Calculated properties

We ran MGGAC on LiAsO2 (P4/nmm) and found that its lowest photon energy hν with α ≥ 10 μm⁻¹ is 1.717 eV, its reflectivity at 589 nm is 22.21 %, its refractive index at 589 nm is 2.708, its 589 nm extinction coefficient is 0.419, its refractive index at 193 nm is 1.403 and its 193 nm extinction coefficient is 1.133. We ran revTPSS on KAlSe2 (I4/mcm) (+2.4% equibiaxial strain in (001), other strain components zero) and found that its lowest photon energy hν with α ≥ 10 μm⁻¹ is 3.994 eV, its reflectivity at 589 nm is 16.68 %, its refractive index at 589 nm is 2.381, its 589 nm extinction coefficient is 0.000, its refractive index at 193 nm is 2.013 and its 193 nm extinction coefficient is 2.019.